First-principles data

A Re substitutional on Ta in Sr2ScTaO6 (No. 12) (substituted fraction x = 1/4) was studied in r2SCAN meta-GGA, where its net μ_spin per cell equals 2 μ_B.